Simulation summary

Formula  Case  Theory  Remark  Adsorption energy for molecular (undissociated) adsorption, negative if favourable [eV]
a-SiO2 with an OH site density of 4.1 sites/nm²  MoO2Cl2 adsorbed on a full inhibitor layer of (3-aminopropyl)triethoxysilane (bound by APTES + H* → SiC7H18NO2* + C2H6O; 1.4 per nm²), simulation cell cross-section 1.45 nm²  rev-vdW-DF2//r2SCAN+rVV10  not checked against measurements; one patch of a glass that a learned potential made; the slab has a lower form  -0.85